{"formula": "SnAg₃P₇", "sg": "#11", "case": "(0 1 0) face, 5.5 Å thick", "xc": "DFT (PBEsol)", "calculated band gap [eV]": 0.00}
{"formula": "C11b NbSi₂", "case": "(0 0 1) face, 8.2 Å thick", "xc": "DFT (PBEsol)", "remark": "doubtful: it includes the strain energy of another functional's geometry", "surface formation energy [J/m2]": 2.04}
{"formula": "Nb₄Ta₂AsP₅", "sg": "#8", "case": "neutral Nb vacancy (V_Nb) (site 4 of 4), 36-atom supercell, elemental reference states", "xc": "SevenNet-0 (machine-learned potential)", "E_f [eV]": 1.90}
{"formula": "ZrTiO4", "sg": "I41/a", "case": "(001) surface, 7.8 Å film", "xc": "DFT (PBEsol)", "mean nearest-neighbour distance [angstrom]": 1.883, "geometric slab thickness excluding atomic radii [angstrom]": 7.026, "minimum atomic pair distance r_min [angstrom]": 1.842}
{"formula": "rutile HfO₂", "sg": "#136", "case": "(0 0 1) face, 4.8 Å thick", "xc": "SevenNet-0 (machine-learned potential)", "surface formation energy [J/m2]": 2.20}
{"formula": "AgCdAsO₄", "sg": "#63", "xc": "DFT (PBEsol)", "density [g/cc]": 6.362, "mean nearest-neighbour distance [angstrom]": 1.868, "lattice parameter a [angstrom]": 5.749, "b-axis lattice constant [angstrom]": 9.339, "cell length c [angstrom]": 6.984, "mean As–neighbor distance (4 nearest neighbors) [angstrom]": 1.724}
{"formula": "AlIn₂PAs₂", "sg": "#44", "xc": "DFT (r2SCAN)", "effective mass of electrons [m₀]": 0.08}
{"formula": "Ga₅In₂AlAs₈", "sg": "#119", "xc": "PET-MAD-S 1.6 (machine-learned potential)", "GH [GPa]": 35.84, "Hill-averaged Young's modulus [GPa]": 89.95, "maximum zone-centre phonon frequency ω_max of the modelled cell [cm-1]": 344.4, "excess enthalpy over a mechanical mixture of P4̄3m InGa₃As₄ and P4̄3m Al₃InAs₄ [meV atom⁻¹]": 0.716}
{"formula": "TiN", "case": "(0 0 1) face, 10.4 Å thick", "xc": "DFT (r2SCAN)", "electron work function [eV]": 2.67, "measured": "TiN (Fm-3m): work function 3.75 eV"}
{"formula": "In₂Cu", "sg": "#12", "case": "(0 1 0) face, 5.3 Å thick", "xc": "DFT (PBE)", "mean nearest-neighbour distance [angstrom]": 2.650, "geometric slab thickness excluding atomic radii [angstrom]": 3.735, "minimum atomic pair distance r_min [angstrom]": 2.479}
{"formula": "GaInAs₂", "sg": "#38", "case": "Hg dopant on a Ga site (Hg_Ga) (site 1 of 2), substituted fraction x = 1/8", "xc": "DFT (PBE)", "energy of substitution [eV]": 1.42}
{"formula": "GaN", "case": "W dopant on a Ga site (W_Ga), +0.75% biaxial strain in the (0001) plane, 1/18 doping", "xc": "DFT (PBE)", "lattice parameter a [angstrom]": 3.243, "cell length c [angstrom]": 5.282, "avg. dopant–NN distance (4 neighbors) [angstrom]": 2.004, "change in average atomic volume [%]": 1.073}
{"formula": "ZrTiSi4", "sg": "P21/m", "xc": "DFT (PBE)", "lattice parameter a [angstrom]": 7.241, "b-axis lattice constant [angstrom]": 3.628, "cell length c [angstrom]": 7.350, "density [g/cc]": 4.462, "mean nearest-neighbour distance [angstrom]": 2.538, "∠(a, c) of the conventional cell [°]": 104.3}
{"formula": "Al₂GaInN₄", "sg": "#8", "case": "Mg dopant on an Al site (Mg_Al) (site 1 of 2), dopant: Mg, 12.5%", "xc": "DFT (PBE)", "lattice parameter a [angstrom]": 12.06, "b-axis lattice constant [angstrom]": 3.262, "cell length c [angstrom]": 5.667, "avg. dopant–NN distance (4 neighbors) [angstrom]": 2.071, "change in average atomic volume [%]": 1.346}
{"formula": "Sn2S3Se", "sg": "Cm", "case": "sheet, 1 layer", "xc": "PBE+D3", "remark": "doubtful", "EA [eV]": 5.34}
{"formula": "AuNiMn₂Sb₂", "sg": "#160", "xc": "DFT (PBE)", "net magnetization [Bohr magnetons per atom]": 1.49}
{"formula": "AlGaP₂", "sg": "#115", "case": "neutral Ga-on-P antisite (Ga_P), 32-atom supercell, elemental reference states", "xc": "PBEsol+D3(BJ)", "remark": "doubtful: it includes the strain energy of another functional's geometry", "E_f [eV]": 3.12}
{"formula": "SnHf₂S₆", "case": "sheet", "xc": "DFT (PBE)", "EA [eV]": 5.47}
{"formula": "Zr₂HfN₃", "sg": "#187", "xc": "DFT (r2SCAN)", "electronic DOS in a window of about ±0.4 eV centered on the Fermi energy [states/eV per atom]": 0.238}
{"formula": "TiZrSiGe", "sg": "#6", "xc": "DFT (PBEsol)", "formation enthalpy [eV/atom]": -0.83}
{"formula": "Re2Al", "sg": "I4/mmm", "case": "Ti substituting for Re, 1 in 18", "xc": "DFT (PBEsol)", "electronic DOS in a window of about ±0.4 eV centered on the Fermi energy [states/eV per atom]": 0.442}
{"formula": "WNbS₄", "sg": "#6", "xc": "DFT (PBE)", "electronic DOS in a window of about ±0.4 eV centered on the Fermi energy [states/eV per atom]": 0.365}
{"formula": "Al₂CuNi", "sg": "#123", "case": "(1 1 0) face, 6.1 Å thick", "xc": "DFT (PBE)", "remark": "doubtful: it includes the strain energy of another functional's geometry", "surface formation energy [J/m2]": 1.27}
{"formula": "Ag₃O₄", "sg": "#14", "case": "(0 1 0) face, 4.6 Å thick", "xc": "DFT (PBEsol)", "mean nearest-neighbour distance [angstrom]": 1.985, "geometric slab thickness excluding atomic radii [angstrom]": 3.046, "minimum atomic pair distance r_min [angstrom]": 1.973}
{"formula": "Hg₂Mg", "sg": "#12", "xc": "DFT (PBEsol)", "minimum atomic pair distance r_min [angstrom]": 2.953}
{"formula": "SnSi₂S₅O", "sg": "#1", "xc": "DFT (PBEsol)", "remark": "doubtful", "directionally averaged hole effective mass (harmonic mean) [m₀]": 1.101}
{"formula": "NiGa2S4", "sg": "P-3m1", "case": "sheet, 1 layer", "xc": "rev-vdW-DF2", "energy of cleavage [J/m2]": 0.27}
{"formula": "NaC", "sg": "#142", "case": "(1 1 0) face, 4.8 Å thick", "xc": "PET-OMat-S (machine-learned potential)", "surface formation energy [J/m2]": 0.39}
{"formula": "RuLaSr₂O₆", "sg": "#148", "case": "Hf dopant on a La site (Hf_La), substituted fraction x = 1/4", "xc": "r2SCAN+D3(BJ)", "remark": "not the ground state; doubtful", "cell spin magnetic moment [Bohr magnetons]": 11}
{"formula": "NbTaTl₆Se₈", "sg": "#215", "xc": "r2SCAN+rVV10", "directionally averaged hole effective mass (harmonic mean) [m₀]": 0.690}
{"formula": "Al₂SrSi₂", "sg": "#164", "case": "Zn dopant on an Al site (Zn_Al), substituted fraction x = 1/12", "xc": "DFT (PBE)", "electronic DOS in a window of about ±0.4 eV centered on the Fermi energy [states/eV per atom]": 0.175}
{"formula": "MoW₂GeSi₅", "sg": "#8", "case": "neutral Si vacancy (V_Si) (next to 1 Ge, 1 Mo, 4 Si and 4 W), simulation box of 27 atoms", "xc": "DFT (r2SCAN)", "mean radial shift ⟨Δr⟩ of the defect's first neighbours (negative if inward) [angstrom]": 0.000, "displacement d_max of the most displaced host atom [angstrom]": 0.118}